Computed values

InRh2Y in Fm-3m / r²SCAN, with independent particles / k (film, λ = 365 nm): 2.57 / index of refraction of the film at 365 nm: 2.41
PtGeIrAsS2 in Pca21 / r²SCAN+rVV10 / largest eigenvalue of κ_lat (r2SCAN, phonon BTE, T = 300 K): 29.58 W/(m K)
ZnCuLuAs2 in P3m1 / HSE06 hybrid DFT / calculated bandgap energy: 0.55 eV
MgGe3O6 in P312 / r2SCAN meta-GGA / rigidity modulus: 66 GPa / tensile modulus: 169 GPa
InScCdO4 in Pnma / r2SCAN meta-GGA / rigidity modulus: 56 GPa / tensile modulus: 152 GPa
RbAsOF2 in P212121, (310) surface / r2SCAN meta-GGA / specific surface energy: 0.29 J m-2
Cu2Li4Te3 in P-3m1 / Meep, on r²SCAN+D4 with the gap of HSE06 / wire-grid polarizer extinction ratio at 193 nm: 26.7 dB / wire-grid polarizer transmittance at 193 nm: 31 %
Rb4Re2O9 in P21 / r²SCAN0 / cell volume per atom: 19.8 Å^3/atom
Al2Mn3Si4 in I4/mmm / r²SCAN+rVV10 / calculated bandgap energy: 0.00 eV
Sn3Ti2O10 in Pca2_1 / r2SCAN meta-GGA / D_calc: 5.93 g cm⁻³ / signed distance to the hull of all other phases (positive above): 20 meV per atom / cohesive energy: 5.60 eV per atom
Sc4C3 in I-43d / derived from AMSET without the carriers' screening of phonons (r²SCAN's bands fitted to HSE06's, with spin-orbit coupling), and from the phonons' Boltzmann equation (r²SCAN) / figure of merit zT at 600 K and optimal electron doping, with κl scaled from its 300 K value: 0.18
cubic perovskite HfSrO3, (110)-oriented surface / r2SCAN meta-GGA / specific surface energy: 1.35 J m-2
ordered Bi2Te1.5S1.5 in R3m / r²SCAN+rVV10 / cell volume per atom: 30.3 Å^3/atom
Ba9Pb16Zr6Ti2O25Se2S14 in Fmm2, gap: HSE06, wavelength: 325, period: 89, width: 27, height: 134 / Meep, on r²SCAN with the gap of HSE06 / wire-grid polarizer extinction ratio at 325 nm: 30.3 dB / wire-grid polarizer transmittance at 325 nm: 64 %
MoBS in P-3m1 / r2SCAN meta-GGA / cell volume per atom: 13.8 Å^3/atom
FeKS2 in C2/c / r2SCAN meta-GGA / largest local moment: 3.24 μB / net magnetization: 0.00 T [measured: ordered moment 2.43 μB (for Fe, moment 13 deg from chain axis)]
Ti3Hf2GeO12 in P-1 / r²SCAN, harmonic / lowest optical phonon frequency ω_opt(Γ) in r2SCAN (< 0 if imaginary): 70 cm-1 / largest vibrational wavenumber at the Brillouin-zone centre (r2SCAN, LO shift omitted): 870 cm-1 / lowest wavenumber of the cell-doubling phonons calculated with r2SCAN (negative if imaginary): 40 cm-1 / max. imag. phonon freq. (r2SCAN, listed as negative, 0 if none): 0 cm-1 / highest frequency in the r²SCAN phonon dispersion: 870 cm-1 / avg. phonon freq. (DFT, r2SCAN): 398 cm-1
(Se6)(Te3Se3) in R3 / r²SCAN+rVV10 / D_calc: 5.20 g cm⁻³ / signed distance to the hull of all other phases (positive above): 28 meV per atom / cohesive energy: 2.63 eV per atom
Bi8Fe5Cr3O24 in P1 / r²SCAN+U / largest local moment: 3.91 μB / net magnetization: 0.05 T / energy advantage of parallel spin alignment over the best alternative arrangement: -89 meV per magnetic atom
In7As5S3 in R3m / r²SCAN+rVV10, from the elastic constants / longitudinal sound velocity vl (polycrystalline average): 3.97 km s⁻¹ / polycrystalline shear wave velocity vs: 2.16 km s⁻¹ / elastic Debye temperature: 234 K
KBeAs in P63/mmc, (0001) surface / r²SCAN+rVV10 / specific surface energy: 0.69 J m-2
Mg3GeSbN5 in P21 / HSE06 hybrid DFT / calculated minimum direct band gap: 2.77 eV
La3AlCrS7 in P63 / r2SCAN meta-GGA / cell volume per atom: 22.9 Å^3/atom
Cr2SrO4 in Pnma / HSE06 hybrid DFT / calculated bandgap energy: 4.51 eV